Crystal; Symmetry; Case; Method; Remark; Result
Y-Ir-Ag compound Y4IrAg3; P4/mmm; (110) slab, 9.9 Å film; r²SCAN+rVV10; -; WF 3.40 eV
M'-type GdTaO4; -; (010) slab, 5.5 Å film; r2SCAN; -; net magnetic moment μ 1.17 μ_B/atom
Pd-Au-Sn compound Pd4AuSn; C2/m; (110) slab, 14.2 Å film; r²SCAN+D3(BJ)+SOC; -; WF 4.69 eV
Ca2AgAuAs2; -; (11-20) film, about 9 Å thick, with Hg for the outermost Ag; BEEF-vdW; -; near-Fermi-level density of states (DOS, window half-width ≈ 0.2 eV) 0.366 states/eV per atom
BaSr4Ca; P4/mmm; (110) surface, 6.7 Å film; HSE06; -; theoretical electronic band gap 0.00 eV
Ca2RuZn3; R-3m; Na substituting for Ca, 1 in 8; optB86b-vdW; -; near-Fermi-level density of states (DOS, window half-width ≈ 0.4 eV) 0.478 states/eV per atom
Ti-Co compound TiCo3; I4/mmm; (100) slab, 5.3 Å film; WC; doubtful; "near-Fermi-level density of states (DOS, window half-width ≈ 0.2 eV) 1.405 states/eV per atom; spin polarization ratio near the Fermi energy -60.55 %; largest atomic spin magnetic moment 1.542 Bohr magnetons"
La-Ru-Sn compound La5RuSn2; -; (010) thin film, about 12 Å thick (on the ordered crystal's own axes); HSE06; -; near-Fermi-level density of states (DOS, window half-width ≈ 0.2 eV) 0.768 states/eV per atom
Pd2Au2AgCu2; C2/m; neutral Pd vacancy, 28-atom cell, from the pure elements; MACE-MPA-0 (machine-learned potential); -; formation energy 0.99 eV
Pd2TlSe3; P-3m1; -; r2SCAN; doubtful: two programs disagree under PBEsol; c-axis length 5.978 Å
Cs2Rb2OAt2; I4/mmm; (100) slab, 8.5 Å film; HSE06; -; surface formation energy 0.15 J m⁻²
Mn-Pt-Ni compound Mn3Pt2Ni5; Pmmm; (110) slab, 6.3 Å film; r2SCAN; -; "near-Fermi-level density of states (DOS, window half-width ≈ 0.2 eV) 0.648 states/eV per atom; spin polarization ratio near the Fermi energy -55.84 %; largest atomic spin magnetic moment 4.056 Bohr magnetons"